| compound | system | theory | remark | result |
|---|---|---|---|---|
| amorphous Al₂O₃ with 7.2 OH/nm² | reaction O-H* + AlMe2(OiPr) → O-AlMe2* + iPrOH (AlMe2(OiPr) = isopropoxodimethylaluminium) at a full inhibitor layer of (dimethylamino)trimethylsilane (bound by SiMe3(NMe2) + H* → SiC3H9* + C2H7N; 2.7 per nm²), less one molecule per cell,, 1.11 nm² cell, gas at 10 Pa | transition-state theory on ωB97M-V//r²SCAN+rVV10 | not checked against measurements; one patch of a glass that a learned potential made; the slab has a lower form; with estimated vibrations | Arrhenius activation energy of desorption of the gaseous product (250 °C) 0.66 eV; log10 of the rate constant of desorption of the gaseous product in s⁻¹ (250 °C) 11.7; log10 of the reaction probability per collision (250 °C) 0.0 |
| amorphous SiO₂ with 4.1 OH/nm² | reaction [C4H9O3P]H* + Mo(NtBu)2(NMe2)2 → [C4H9O3P]Mo(NtBu)2(NMe2)* + HNMe2 (Mo(NtBu)2(NMe2)2 = bis(tert-butylimido)bis(dimethylamido)molybdenum) at a full inhibitor layer of butylphosphonic acid (bound by BuPO3H2 + OH* → PC4H10O3* + H2O; 3.4 per nm²), less one molecule per cell,, 1.45 nm² cell, gas at 10 Pa | transition-state theory on r²SCAN+rVV10 | not checked against measurements; a chelated product may be lower; one patch of a glass that a learned potential made; the slab has a lower form; with estimated vibrations | Arrhenius activation energy of desorption of the gaseous product (250 °C) 1.20 eV; log10 of the prefactor of desorption of the gaseous product in s⁻¹ (250 °C) 19.6; log10 of the rate constant of desorption of the gaseous product in s⁻¹ (250 °C) 8.0 |
| a-Si₃N₄ slab terminated by NH₂ (4.3 nm⁻²) and NH (4.3 nm⁻²) | reaction N-H* + Ru(dmpd)2 → N-Ru(dmpd)* + Hdmpd (Ru(dmpd)2 = bis(2,4-dimethylpentadienyl)ruthenium), 1.16 nm² cell, gas at 10 Pa | transition-state theory on ωB97M-V//r²SCAN+rVV10 | not checked against measurements; its edge-sharing tetrahedra may be unusually reactive; one patch of a glass that a learned potential made; the slab has a lower form | Arrhenius activation energy of desorption of the gaseous product (250 °C) 1.16 eV; log10 of the rate constant of desorption of the gaseous product in s⁻¹ (250 °C) 9.1 |